crystal & case & method & remark & mean size of the quadrupole coupling C_Q of ¹⁷O (over all) [MHz] & mean size of the quadrupole coupling C_Q of ¹⁷O (over the 4 bonded to 3 metals) [MHz] & mean size of the quadrupole coupling C_Q of ¹⁷O (over the 71 bonded to 4 metals) [MHz] & mean size of the quadrupole coupling C_Q of ¹⁷O (over the 3 bonded to 5 metals) [MHz] \\
\hline
amorphous indium zinc oxide with an atomic In:Zn ratio of 1:5 & 78 O atoms, defect-free, melt-quenched sample 3 & r2SCAN with semicore states & such values missed their lab check; a learned potential made the glass & 2.38 & 4.38 & 2.26 & 2.52 \\